Calculated properties

Compound  Space group  Theory  Remark  E<sub>mix</sub> (ref. KHClI and KHBrI, both Pm) [meV/atom]
K<sub>3</sub>H<sub>3</sub>BrCl<sub>2</sub>I<sub>3</sub>  No. 1  PBE0  doubtful: it includes the strain energy of another functional's geometry  0.091
K3H3Br2ClI3  P1  PBE0  doubtful: it includes the strain energy of another functional's geometry  0.078